Q: What does GGA-PBE give for ErVPdGa3 (space group Cmcm, orthorhombic)?
A: The volume is 17.7 Å3/atom.

Q: What does r²SCAN give for ordered In0.875Al0.125N (space group Pm, monoclinic) (+0.5% biaxial strain in the (001) plane)?
A: The length of lattice vector a is 6.089 angstrom, the lattice constant b is 3.503 angstrom, the lattice parameter c is 11.26 angstrom, the density is 6.519 g cm⁻³, the average nearest-neighbour interatomic distance is 2.092 angstrom and the shortest In–X distance (X in the first shell) is 2.135 angstrom.

Q: What does r²SCAN give for CeAu4Si2 (space group Cmmm)?
A: The net spin moment is 0.14 μB/atom.

Q: What does GGA-PBE give for Dy4V6Os7 (space group Im-3m, cubic)?
A: The formation energy from the elements is 0.04 eV per atom.